Computed values

amorphous InGaZnO4 of low density (5.24 g/cm³), O atom (bonded to 1 In, 1 Ga and 1 Zn at 1.83 to 2.04 Å), defect-free, quenched sample 8 by r2SCAN meta-GGA (remark: such values missed their lab check; a learned potential made the glass) => nuclear quadrupole coupling constant C_Q of ¹⁷O 6.07 MHz, η (EFG) 0.22